{"compound": "a-InGaZnO4", "system": "Ga atom (bonded to 4 O; 3.01 Å from the defect) at an O vacancy (charge +2; the missing O was bonded to 2 In and 1 Ga; nearest metals In at 2.3 Å, In at 2.5 Å, Ga at 3.0 Å, In at 3.2 Å and Ga at 3.4 Å)", "method": "r2SCAN", "remark": "not checked against measurements; a learned potential made the glass; without the cell's charged background, about 0.2 eV higher per unit of positive charge; with the core hole its sign may differ", "initial-state ΔBE(Ga 1s) vs. the Ga mean in the defect-free film [eV]": 0.32, "initial-state ΔBE(Ga 1s) vs. the same atom without the defect [eV]": 0.48}